First-principles data

Within r2SCAN, antimony incorporated on the cadmium sublattice (site 2 of 2) in tetragonal ordered Cd0.75Hg0.25Te in I-42m (1 out of 15) is found to have a lattice constant a of 6.581 Å, a lattice constant c of 13.27 Å, a mean distance from the doped site to its 4 nearest neighbours of 3.006 Å and a change in volume per atom of 1.771 %. orthorhombic SrSnO2 in Pmmn was studied in HSE06, where its lattice constant a equals 3.748 Å, its lattice constant b equals 6.112 Å, its lattice constant c equals 7.534 Å, its density equals 4.586 g/cm³, its mean distance to the nearest neighbour equals 2.104 Å and its mean distance from Sr to its 6 nearest neighbours equals 2.547 Å. Chlorine incorporated on the selenium sublattice in monoclinic PtPdTe2Se2 in P21/c (1 out of 8) was studied in r2SCAN+rVV10, where its lattice constant a equals 6.440 Å, its lattice constant b equals 6.363 Å, its lattice constant c equals 6.451 Å, its mean distance from the doped site to its 3 nearest neighbours equals 2.672 Å and its change in volume per atom equals 0.413 %. trigonal InSnCrF6 in P3 was studied in rev-vdW-DF2, where its lattice constant a equals 5.771 Å, its lattice constant c equals 4.983 Å, its density equals 4.616 g/cm³, its mean distance to the nearest neighbour equals 2.033 Å and its mean spacing of the layers equals 4.983 Å. Within r2SCAN, silicon incorporated on the aluminum sublattice (next to 3 As and 1 P) in trigonal Ga4Al2P5As in P3m1 (1 out of 6) is found to have a lattice constant a of 3.872 Å, a lattice constant c of 19.08 Å, a mean distance from the doped site to its 4 nearest neighbours of 2.334 Å and a change in volume per atom of -0.348 %. Within PBEsol, tantalum incorporated on the hafnium sublattice in cubic HfFe4Pt in F-43m (1 out of 4) is found to have a lattice constant a of 6.724 Å, a mean distance from the doped site to its 16 nearest neighbours of 2.799 Å and a change in volume per atom of -1.232 %. Within r2SCAN, indium incorporated on the thallium sublattice in monoclinic TlCuPSe3 in P21/c (1 out of 8) is found to have a lattice constant a of 7.515 Å, a lattice constant b of 9.393 Å, a lattice constant c of 11.40 Å, a mean distance from the doped site to its nearest neighbour of 2.932 Å and a change in volume per atom of -0.221 %. Within r2SCAN, sulfur incorporated on the fluorine sublattice in rhombohedral SrCaNF in R3m (1 out of 13) is found to have a lattice constant a of 3.652 Å, a lattice constant c of 18.14 Å, a mean distance from the doped site to its 6 nearest neighbours of 2.796 Å and a change in volume per atom of 2.393 %.